First-principles data

formula	space group	system	functional	remark	surface energy σ [J m⁻²]
LaScNi2Si2	P-3m1	(11-20) surface, 4.1 Å film	DFT-PBEsol	-	1.6
TaRhP	Pnma	(010) slab, 7.5 Å slab	MACE-MPA-0 (machine-learned potential)	-	1.9
Sc3Zr2N4	R-3m	(10-11) slab, 5.5 Å slab	r2SCAN+SOC	doubtful: it includes the strain energy of another functional's geometry	2.6
WCrB2	I41md	(110) surface, 4.3 Å film	HISS	doubtful: it includes the strain energy of another functional's geometry	3.0
Ir3Cu2	R-3m	(0001) slab, 10.7 Å slab	HSE12s	doubtful: it includes the strain energy of another functional's geometry	2.8
fcc ruthenium monohydride	-	(110) slab, 5.6 Å slab	DFT (LDA)	doubtful: it includes the strain energy of another functional's geometry	2.8
MnFeCoNi	I-4m2	(100) surface, 6.9 Å film	DFT-r2SCAN	doubtful: it includes the strain energy of another functional's geometry	1.7
Sr2Ag2ZrS5	C2/m	(010) slab, 3.9 Å slab	DFT (LDA)	doubtful: it includes the strain energy of another functional's geometry	0.5
CoCu3In6	P3m1	(11-20) slab, 4.5 Å slab	DFT-HSE06	doubtful: it includes the strain energy of another functional's geometry	0.8
MgCdSe2	Cm	(010) surface, 10.6 Å film	r2SCAN+rVV10	-	0.6
PtAg8	I4/mmm	(001) slab, 4.0 Å slab	DFT-r2SCAN	-	1.1
HfTiGe4	Amm2	(010) slab, 5.6 Å slab	PET-MAD-S 1.6 (machine-learned potential)	doubtful: the cells may differ in a second way, such as a distortion that only some of them made, so their differences needn't come from the stated change	1.7